Formula & Space group & System & Theory & Remark & Result \\
\hline
MnInSi & Pnma & - & r2SCAN & doubtful & hole mass (harmonic mean over directions) 1.545 m_e \\
HfPdCuIn & F-43m & - & PET-OMat-S (machine-learned potential) & - & formation energy -0.44 eV/atom \\
CaLaPd2As2 & P-3m1 & -2.25% biaxial strain in the (0001) plane, other dimensions held & r2SCAN & - & mean distance to the nearest neighbour 2.672 Å; shortest distance from Ca to its first shell of neighbours 3.119 Å; longest distance from Ca to its first shell of neighbours 3.182 Å \\
Ta$_{8}$Sb & I4/mmm & - & PBEsol & - & density of states within about 0.2 eV of the Fermi level 0.977 states/eV per atom \\
monoclinic NbTe$_{2}$ & C2/m & - & rev-vdW-DF2 & - & formation energy -0.47 eV/atom \\
In7Pb5 & Pmm2 & - & HISS & - & volume 28.4 Å³/atom \\
Ta$_{7}$Co$_{6}$ μ phase & - & - & TM & - & density of states within about 0.4 eV of the Fermi level 1.022 states/eV per atom \\
ScCoAlGa & Cmc2$_{1}$ & - & PET-OMat-S (machine-learned potential) & - & lowest optical phonon at the zone centre (negative if imaginary) 125.2 cm⁻¹ \\
AgNa4Cl5 & Immm & on the lattice of KNa4Cl5 & HSE06 & - & mean distance to the nearest neighbour 2.874 Å; mean distance from the Ag site to its 6 nearest neighbours 2.882 Å \\
Zr5Ga2C3 & R-3m & - & PET-MAD-S 1.6 (machine-learned potential) & without LO-TO splitting & highest zone-center phonon frequency 595 cm-1 \\
Ge$_{5}$Si$_{4}$C & Imm2 & (001) biaxial strain, ε = -1.5% & r2SCAN & - & volume 18.8 Å³/atom \\
RuCoSi & P4/nmm & - & LDA & doubtful & volume 11.7 Å³/atom \\